First-principles data

## Sn3As2Te2S4 (R-3m)
r2SCAN+rVV10 results
magnetic moment: 0.00 μB/atom

## YMoO3 (Pnma)
r2SCAN+U results
Λ50 (r2SCAN+U phonon BTE, 300 K): 2.1 nm
relative weight of four-phonon processes in the scattering of heat-conducting phonons at 300 K (r2SCAN+U Boltzmann transport): 24.5 %
κL/κL,bulk for 50 nm grains at 300 K (r2SCAN+U): 87.3 %